## InAl3As3Sb [P3m1], (11-20) surface, 6.2 Å film
HSE06 results
calculated energy band gap: 1.4 eV

## WPt5 [Cmmm], (010) surface, 5.9 Å film
HSE12s results
calculated energy band gap: 0.0 eV

## Co2MoSi3 [R3m], (11-20) surface, 5.7 Å film
PBEsol results
calculated energy band gap: 0.0 eV

## VCo3Ga2 [P4/mmm]
HSE06 results
calculated energy band gap: 0.0 eV

## Ir1 Pt1 [#129], (100) face, 8.2 Å thick film
PBEsol results
calculated energy band gap: 0.0 eV

## Hf3 In1 [#194]
WC results
calculated energy band gap: 0.0 eV

## ScMnPb [P4/nmm]
HISS results
calculated energy band gap: 0.0 eV

## scheelite-type UGeO$_{4}$, (001) face, 5.5 Å thick film
r²SCAN results
remark: doubtful: the cell isn't fully relaxed
calculated energy band gap: 0.8 eV